α-As2Te3 [C2/m], In on As's site, on the 4i site with 6 Te neighbours at a mean 2.87 Å, in the growth that favours it most, with chemical potentials relative to the elements of -1.04 eV for In and 0 eV for As; r2SCAN+rVV10 with HSE06 band edges (remark: not checked against measurements); energy of formation for net charge 0 with the electron chemical potential at the VBM 0.20 eV; midgap formation energy 0.20 eV
alpha-trisilicon tetranitride, lithium incorporated on the silicon sublattice, at the 6c position, 4 × N at ⟨d⟩ = 1.74 Å, under the growth limit most favourable to the dopant (Δμ_Li = -1.62 eV, Δμ_Si = -1.6 eV, zero = pure element); r2SCAN with HSE06 band edges (remark: an unsure finite-size correction; not checked against measurements); energy of formation for net charge -3 with the electron chemical potential at the VBM 13.35 eV; midgap formation energy 4.15 eV
ordered PbZr0.5Ti0.5O3 [R3m, #160], tungsten incorporated on the lead sublattice, at the 3a Wyckoff position, CN = 9 (O), d_avg = 2.77 Å, growth conditions most favourable for incorporation, Δμ(W) = -2.56 eV, Δμ(Pb) = 0 eV, zero = pure element; r2SCAN with HSE06 band edges (remark: not checked against measurements); energy of formation for net charge -2 with the electron chemical potential at the VBM 11.50 eV; energy of formation for net charge -3 with the electron chemical potential at the VBM 14.89 eV; energy of formation for net charge -4 with the electron chemical potential at the VBM 18.22 eV; midgap formation energy 2.38 eV
zinc-blende GeSi [F-43m], Au on Ge's site, in the growth that favours it most, with chemical potentials relative to the elements of -0.02 eV for Au and 0 eV for Ge; r2SCAN with HSE06 band edges (remark: not checked against measurements); energy of formation for net charge 0 with the electron chemical potential at the VBM 1.47 eV; energy of formation for net charge -1 with the electron chemical potential at the VBM 2.04 eV; energy of formation for net charge -2 with the electron chemical potential at the VBM 3.03 eV; midgap formation energy 1.47 eV
cubic boron monoarsenide [F-43m, #216], gallium incorporated on the boron sublattice, optimal growth conditions for doping, Ga at -0.9 eV and B at -0.24 eV on a chemical-potential scale where the pure elements are 0; r2SCAN with HSE06 band edges (remark: not checked against measurements); energy of formation for net charge 0 with the electron chemical potential at the VBM 1.67 eV; midgap formation energy 1.67 eV
gamma-indium(II) selenide, molybdenum at an interstitial site, under the most favourable growth conditions for the dopant, Δμ_Mo = 0 eV relative to the elemental phase; r2SCAN+rVV10 with HSE06 band edges (remark: a lower state may be missing; not checked against measurements); energy of formation for net charge +2 with the electron chemical potential at the VBM 1.93 eV; energy of formation for net charge +1 with the electron chemical potential at the VBM 2.62 eV; midgap formation energy 3.09 eV
3C-SiC [F-43m], Au on Si's site, in the growth that favours it most, with chemical potentials relative to the elements of 0 eV for Au and -0.59 eV for Si; r2SCAN with HSE06 band edges (remark: an unsure finite-size correction; not checked against measurements); energy of formation for net charge -3 with the electron chemical potential at the VBM 12.96 eV
wurtzite ZnO [P63mc], Ce on Zn's site, in the growth that favours it most, with chemical potentials relative to the elements of -4.61 eV for Ce and 0 eV for Zn; r2SCAN with HSE06 band edges (remark: not checked against measurements); energy of formation for net charge +2 with the electron chemical potential at the VBM -2.71 eV; energy of formation for net charge +1 with the electron chemical potential at the VBM -1.04 eV; midgap formation energy -0.16 eV
alpha-GeTe [R3m], B on Te's site, in the growth that favours it most, with chemical potentials relative to the elements of -0.02 eV for B and -0.08 eV for Te; r2SCAN+rVV10 with HSE06 band edges + a hydrogenic model with r2SCAN's band mass (remark: not checked against measurements); energy of formation for net charge 0 with the electron chemical potential at the VBM 3.31 eV; energy of formation for net charge -1 with the electron chemical potential at the VBM 3.31 eV; energy of formation for net charge -2 with the electron chemical potential at the VBM 3.31 eV
HfZrO4 [Cmmm], Gd on Hf's site, in the growth that favours it most, with chemical potentials relative to the elements of -7.92 eV for Gd and -9.21 eV for Hf; r2SCAN with HSE06 band edges + a polaron self-interaction correction (remark: the host itself is unstable; the chemical potentials are unsure; the guest's 4f shell is frozen; not checked against measurements); energy of formation for net charge 0 with the electron chemical potential at the VBM 2.13 eV
tetragonal germanium oxide, aluminum at an interstitial site, under the most favourable growth conditions for the dopant, Δμ_Al = -4.23 eV relative to the elemental phase; r2SCAN with HSE06 band edges (remark: a lower state may be missing; an unsure finite-size correction; not checked against measurements); energy of formation for net charge +3 with the electron chemical potential at the VBM -3.97 eV; midgap formation energy 1.67 eV
diamond cubic Si [Fd-3m], interstitial Au, in the growth that favours it most, with chemical potentials relative to the elements of -0.02 eV for Au; r2SCAN with HSE06 band edges (remark: a lower state may be missing; not checked against measurements); energy of formation for net charge +1 with the electron chemical potential at the VBM 2.10 eV; energy of formation for net charge 0 with the electron chemical potential at the VBM 3.21 eV; energy of formation for net charge -1 with the electron chemical potential at the VBM 4.44 eV; midgap formation energy 2.67 eV
rhombohedral yttrium oxide fluoride, magnesium incorporated on the yttrium sublattice, optimal growth conditions for doping, Mg at -4.85 eV and Y at -8.21 eV on a chemical-potential scale where the pure elements are 0; r2SCAN with HSE06 band edges (remark: not checked against measurements); energy of formation for net charge +2 with the electron chemical potential at the VBM 0.12 eV; energy of formation for net charge +1 with the electron chemical potential at the VBM 0.87 eV; energy of formation for net charge 0 with the electron chemical potential at the VBM 2.71 eV; energy of formation for net charge -1 with the electron chemical potential at the VBM 3.94 eV; midgap formation energy 0.62 eV
dicopper oxide (Cu2O) [Pn-3m, #224], strontium incorporated on the copper sublattice, optimal growth conditions for doping, Sr at -4.53 eV and Cu at 0 eV on a chemical-potential scale where the pure elements are 0; r2SCAN with HSE06 band edges + a hydrogenic model with r2SCAN's band mass (remark: not converged with the cell's size; not checked against measurements); energy of formation for net charge 0 with the electron chemical potential at the VBM 2.66 eV
bixbyite In2O3 [Ia-3], Ag on In's site, on the 24d site with 6 O neighbours at a mean 2.19 Å, in the growth that favours it most, with chemical potentials relative to the elements of 0 eV for Ag and -2.98 eV for In; r2SCAN with HSE06 band edges (remark: not checked against measurements); energy of formation for net charge +2 with the electron chemical potential at the VBM 0.45 eV; energy of formation for net charge +1 with the electron chemical potential at the VBM 0.91 eV; energy of formation for net charge 0 with the electron chemical potential at the VBM 2.08 eV; energy of formation for net charge -1 with the electron chemical potential at the VBM 4.30 eV; energy of formation for net charge -2 with the electron chemical potential at the VBM 7.67 eV; midgap formation energy 2.08 eV
3R-MoS2 [R3m], In on Mo's site, in the growth that favours it most, with chemical potentials relative to the elements of -1.93 eV for In and -2.97 eV for Mo; r2SCAN+rVV10 with HSE06 band edges (remark: not converged with the cell's size; not checked against measurements); energy of formation for net charge +1 with the electron chemical potential at the VBM 4.26 eV
ferroelectric lithium metatantalate [R3c, #161], sodium at an interstitial site, under the most favourable growth conditions for the dopant, Δμ_Na = -1.03 eV relative to the elemental phase; r2SCAN with HSE06 band edges (remark: a lower state may be missing; the guest may have taken a host atom's site; not checked against measurements); energy of formation for net charge +1 with the electron chemical potential at the VBM -3.11 eV; midgap formation energy -0.39 eV
tetragonal perovskite barium titanium oxide, germanium incorporated on the titanium sublattice, optimal growth conditions for doping, Ge at 0 eV and Ti at -4.54 eV on a chemical-potential scale where the pure elements are 0; r2SCAN with HSE06 band edges + a polaron self-interaction correction (remark: the perfect host is probably unstable at 0 K; not checked against measurements); energy of formation for net charge +1 with the electron chemical potential at the VBM 0.27 eV
wurtzite AlN [P63mc], interstitial Li, in the growth that favours it most, with chemical potentials relative to the elements of 0 eV for Li; r2SCAN with HSE06 band edges (remark: a lower state may be missing; not checked against measurements); energy of formation for net charge +1 with the electron chemical potential at the VBM -1.47 eV; energy of formation for net charge -1 with the electron chemical potential at the VBM 10.36 eV; midgap formation energy 1.33 eV
monoclinic zirconium oxide [P2_1/c, #14], nitrogen at an interstitial site, under the most favourable growth conditions for the dopant, Δμ_N = -1.03 eV relative to the elemental phase; r2SCAN with HSE06 band edges (remark: a lower state may be missing; the guest may have taken a host atom's site; not checked against measurements); energy of formation for net charge -3 with the electron chemical potential at the VBM 15.20 eV
gallium monoarsenide (GaAs), selenium incorporated on the arsenic sublattice, optimal growth conditions for doping, Se at -1.38 eV and As at -0.9 eV on a chemical-potential scale where the pure elements are 0; r2SCAN with HSE06 band edges + a hydrogenic model with r2SCAN's band mass (remark: not checked against measurements); energy of formation for net charge 0 with the electron chemical potential at the VBM 1.05 eV
HfO2 [Pca21], Nb on Hf's site, in the growth that favours it most, with chemical potentials relative to the elements of -0.73 eV for Nb and -3.7 eV for Hf; r2SCAN with HSE06 band edges (remark: an unsure finite-size correction; not checked against measurements); energy of formation for net charge -5 with the electron chemical potential at the VBM 26.59 eV
rutile titanium(IV) oxide, molybdenum at an interstitial site, under the most favourable growth conditions for the dopant, Δμ_Mo = 0 eV relative to the elemental phase; r2SCAN with HSE06 band edges (remark: a lower state may be missing; the guest may have taken a host atom's site; an unsure finite-size correction; not checked against measurements); energy of formation for net charge +5 with the electron chemical potential at the VBM -11.24 eV
InAl7N8 [Cm], interstitial O, an ordered alloy, with chemical potentials relative to the elements of -3.47 eV for O; r2SCAN with HSE06 band edges (remark: a lower state may be missing; not checked against measurements); energy of formation for net charge +2 with the electron chemical potential at the VBM 3.32 eV; energy of formation for net charge +1 with the electron chemical potential at the VBM 2.87 eV; energy of formation for net charge 0 with the electron chemical potential at the VBM 4.23 eV; energy of formation for net charge -1 with the electron chemical potential at the VBM 7.86 eV; energy of formation for net charge -2 with the electron chemical potential at the VBM 10.10 eV; midgap formation energy 4.23 eV
FeSi-type RuSi [P213], Sn on Si's site, in the growth that favours it most, with chemical potentials relative to the elements of -0.25 eV for Sn and -1.32 eV for Si; r2SCAN with HSE06 band edges (remark: an unsure finite-size correction; not checked against measurements); energy of formation for net charge 0 with the electron chemical potential at the VBM 1.07 eV; midgap formation energy 1.07 eV
rutile SnO2 [P42/mnm], interstitial As, in the growth that favours it most, with chemical potentials relative to the elements of 0 eV for As; r2SCAN with HSE06 band edges + a hydrogenic model with r2SCAN's band mass (remark: a lower state may be missing; not checked against measurements); energy of formation for net charge +2 with the electron chemical potential at the VBM -0.16 eV; energy of formation for net charge +1 with the electron chemical potential at the VBM 2.59 eV; energy of formation for net charge 0 with the electron chemical potential at the VBM 5.42 eV
Al3YN4 [Cm, #8], antimony incorporated on the yttrium sublattice, alloy with ordered site occupancies, growth conditions best suited to forming the defect, μ_Sb − μ_Sb(elemental) = 0 eV, μ_Y − μ_Y(elemental) = -2.89 eV; r2SCAN with HSE06 band edges (remark: the host itself is unstable; the chemical potentials are unsure; not checked against measurements); energy of formation for net charge +2 with the electron chemical potential at the VBM -3.17 eV; energy of formation for net charge +1 with the electron chemical potential at the VBM -0.63 eV; energy of formation for net charge 0 with the electron chemical potential at the VBM 2.16 eV; midgap formation energy 0.54 eV
ordered In0.75Al0.25As [P-43m, #215], nitrogen at an interstitial site, ordered alloy, at the chemical-potential limit that minimizes the defect formation energy, μ_N = -2.13 eV referenced to the element; r2SCAN+rVV10 with HSE06 band edges (remark: a lower state may be missing; not checked against measurements); energy of formation for net charge +1 with the electron chemical potential at the VBM 4.30 eV; energy of formation for net charge -1 with the electron chemical potential at the VBM 5.38 eV
arsenic(III) selenide (As2Se3) [C2/m, #12], yttrium incorporated on the arsenic sublattice, Wyckoff position 4i, 6-fold coordinated by Se at 2.68 Å on average, chemical potentials chosen to minimize the formation energy, μ_Y = -5.19 eV and μ_As = 0 eV referenced to the elements; r2SCAN+rVV10 with HSE06 band edges (remark: not checked against measurements); energy of formation for net charge +2 with the electron chemical potential at the VBM 0.97 eV; energy of formation for net charge 0 with the electron chemical potential at the VBM 0.40 eV; midgap formation energy 0.40 eV
CuAu-I Ga0.5Al0.5As, chromium incorporated on the aluminum sublattice, alloy with ordered site occupancies, growth conditions best suited to forming the defect, μ_Cr − μ_Cr(elemental) = -0.07 eV, μ_Al − μ_Al(elemental) = -0.53 eV; r2SCAN with HSE06 band edges (remark: not checked against measurements); energy of formation for net charge +1 with the electron chemical potential at the VBM 0.97 eV; energy of formation for net charge 0 with the electron chemical potential at the VBM 1.45 eV; energy of formation for net charge -1 with the electron chemical potential at the VBM 2.50 eV; energy of formation for net charge -2 with the electron chemical potential at the VBM 4.25 eV; midgap formation energy 1.45 eV
B4C [Cm], interstitial Fe, in the growth that favours it most, with chemical potentials relative to the elements of -0.38 eV for Fe; r2SCAN with HSE06 band edges (remark: a lower state may be missing; the defect may not keep this charge in a larger cell; an unsure finite-size correction; not checked against measurements); energy of formation for net charge +3 with the electron chemical potential at the VBM 2.49 eV
h-BN [P63/mmc], W on B's site, with the pure elements as reservoirs; HSE06 hybrid DFT (remark: a hybrid suits this metal reservoir poorly; not checked against measurements); energy of formation for net charge -2 with the electron chemical potential at the VBM 17.36 eV